First-principles data

Crystal, Space group, Method, Result
CsAgB2Br8, P-3, r2SCAN+rVV10, average QTAIM atomic volume of Cs 36.2 Å3; average QTAIM atomic volume of Ag 20.6 Å3; average QTAIM atomic volume of B 4.6 Å3; average QTAIM atomic volume of Br 33.6 Å3
monoclinic MgPd4Sb, #12, r2SCAN meta-GGA, average QTAIM atomic volume of Mg 5.4 Å3; average QTAIM atomic volume of Pd 18.2 Å3; average QTAIM atomic volume of Sb 18.7 Å3
rhombohedral Ta2Co3Au2, #166, r2SCAN meta-GGA, average QTAIM atomic volume of Ta 13.8 Å3; average QTAIM atomic volume of Co 12.2 Å3; average QTAIM atomic volume of Au 20.5 Å3
tetragonal LaYIr4Si4, #123, r2SCAN meta-GGA, average QTAIM atomic volume of La 19.7 Å3; average QTAIM atomic volume of Y 14.4 Å3; average QTAIM atomic volume of Ir 21.6 Å3; average QTAIM atomic volume of Si 12.4 Å3
orthorhombic Gd3NSe3, #62, r2SCAN meta-GGA, average QTAIM atomic volume of Gd 17.3 Å3; average QTAIM atomic volume of N 16.1 Å3; average QTAIM atomic volume of Se 33.1 Å3
rhombohedral Hf3TiAl8, #160, r2SCAN meta-GGA, average QTAIM atomic volume of Hf 17.7 Å3; average QTAIM atomic volume of Ti 13.7 Å3; average QTAIM atomic volume of Al 16.9 Å3
monoclinic Ba3ZnW2O9, #5, r2SCAN+U, average QTAIM atomic volume of Ba 21.2 Å3; average QTAIM atomic volume of Zn 8.8 Å3; average QTAIM atomic volume of W 9.6 Å3; average QTAIM atomic volume of O 12.5 Å3
LaNbPt2Sn2, Pmn21, r2SCAN meta-GGA, average QTAIM atomic volume of La 22.0 Å3; average QTAIM atomic volume of Nb 15.9 Å3; average QTAIM atomic volume of Pt 26.7 Å3; average QTAIM atomic volume of Sn 24.8 Å3
Ca5Ni15B4, P63/mmc, r2SCAN meta-GGA, average QTAIM atomic volume of Ca 12.3 Å3; average QTAIM atomic volume of Ni 14.1 Å3; average QTAIM atomic volume of B 7.9 Å3
monoclinic Ca2Pd6As, #12, r2SCAN meta-GGA, average QTAIM atomic volume of Ca 13.0 Å3; average QTAIM atomic volume of Pd 19.9 Å3; average QTAIM atomic volume of As 16.6 Å3
monoclinic PrP5O14, #14, r2SCAN meta-GGA, average QTAIM atomic volume of Pr 16.8 Å3; average QTAIM atomic volume of P 2.9 Å3; average QTAIM atomic volume of O 16.2 Å3
trigonal ScHf2Ru3, #164, r2SCAN meta-GGA, average QTAIM atomic volume of Sc 9.8 Å3; average QTAIM atomic volume of Hf 13.0 Å3; average QTAIM atomic volume of Ru 21.3 Å3
monoclinic K2PuSnTe4, #10, r2SCAN+rVV10, average QTAIM atomic volume of K 22.7 Å3; average QTAIM atomic volume of Pu 23.2 Å3; average QTAIM atomic volume of Sn 24.2 Å3; average QTAIM atomic volume of Te 48.5 Å3
orthorhombic PbGa2S4, #70, r2SCAN meta-GGA, average QTAIM atomic volume of Pb 24.7 Å3; average QTAIM atomic volume of Ga 12.4 Å3; average QTAIM atomic volume of S 28.3 Å3
C22H28I4N4O2PtS2, P-1, r2SCAN+rVV10, average QTAIM atomic volume of I 45.7 Å3
tetragonal Ag2GaGeS4, #82, r2SCAN meta-GGA, average QTAIM atomic volume of Ag 22.2 Å3; average QTAIM atomic volume of Ga 12.9 Å3; average QTAIM atomic volume of Ge 17.4 Å3; average QTAIM atomic volume of S 26.5 Å3
orthorhombic Y3PtCu3, #44, r2SCAN meta-GGA, average QTAIM atomic volume of Y 16.9 Å3; average QTAIM atomic volume of Pt 26.7 Å3; average QTAIM atomic volume of Cu 22.7 Å3
monoclinic La8Zn2Ga, #12, r2SCAN meta-GGA, average QTAIM atomic volume of La 31.1 Å3; average QTAIM atomic volume of Zn 29.6 Å3; average QTAIM atomic volume of Ga 36.7 Å3
Na2NpGeTe4, P2/m, r2SCAN+rVV10, average QTAIM atomic volume of Na 10.2 Å3; average QTAIM atomic volume of Np 22.3 Å3; average QTAIM atomic volume of Ge 20.3 Å3; average QTAIM atomic volume of Te 45.3 Å3
Li2Sn(OH)6·2H2O, P21/c, r2SCAN+rVV10, average QTAIM atomic volume of Li 3.0 Å3; average QTAIM atomic volume of Sn 10.0 Å3; average QTAIM atomic volume of O 16.3 Å3; average QTAIM atomic volume of H 1.7 Å3
triclinic KHg2SeBr8, #2, r2SCAN+rVV10, average QTAIM atomic volume of K 22.6 Å3; average QTAIM atomic volume of Hg 25.4 Å3; average QTAIM atomic volume of Se 20.6 Å3; average QTAIM atomic volume of Br 37.6 Å3
MgNiCoF6, P-31c, r2SCAN+U, average QTAIM atomic volume of Mg 4.4 Å3; average QTAIM atomic volume of Ni 9.0 Å3; average QTAIM atomic volume of Co 9.1 Å3; average QTAIM atomic volume of F 12.7 Å3
cubic Hf4Rh7Si6, #229, r2SCAN meta-GGA, average QTAIM atomic volume of Hf 12.7 Å3; average QTAIM atomic volume of Rh 17.4 Å3; average QTAIM atomic volume of Si 13.9 Å3
La2PtAuGe4, Amm2, r2SCAN meta-GGA, average QTAIM atomic volume of La 22.7 Å3; average QTAIM atomic volume of Pt 23.5 Å3; average QTAIM atomic volume of Au 23.8 Å3; average QTAIM atomic volume of Ge 20.3 Å3
monoclinic LaRhGa11, #12, r2SCAN meta-GGA, average QTAIM atomic volume of La 23.5 Å3; average QTAIM atomic volume of Rh 18.8 Å3; average QTAIM atomic volume of Ga 17.5 Å3
cubic ScV2Al20, #227, r2SCAN meta-GGA, average QTAIM atomic volume of Sc 12.3 Å3; average QTAIM atomic volume of V 15.3 Å3; average QTAIM atomic volume of Al 16.2 Å3
tetragonal Sr2LaRh4Sn3, #115, r2SCAN meta-GGA, average QTAIM atomic volume of Sr 19.6 Å3; average QTAIM atomic volume of La 22.0 Å3; average QTAIM atomic volume of Rh 25.2 Å3; average QTAIM atomic volume of Sn 24.4 Å3
hexagonal Ce7Ni3, #186, r2SCAN meta-GGA, average QTAIM atomic volume of Ce 25.9 Å3; average QTAIM atomic volume of Ni 21.8 Å3
orthorhombic ZrGaH, #62, r2SCAN meta-GGA, average QTAIM atomic volume of Zr 14.3 Å3; average QTAIM atomic volume of Ga 18.6 Å3; average QTAIM atomic volume of H 5.9 Å3
monoclinic C4H12CoO9, #9, r2SCAN+U+rVV10, average QTAIM atomic volume of Co 9.3 Å3; average QTAIM atomic volume of H 2.2 Å3; average QTAIM atomic volume of C 8.2 Å3; average QTAIM atomic volume of O 16.0 Å3
monoclinic MgAg2Au6, #12, r2SCAN meta-GGA, average QTAIM atomic volume of Mg 6.0 Å3; average QTAIM atomic volume of Ag 17.0 Å3; average QTAIM atomic volume of Au 20.1 Å3
Pt3Ge, Cmcm, r2SCAN meta-GGA, average QTAIM atomic volume of Pt 17.2 Å3; average QTAIM atomic volume of Ge 11.5 Å3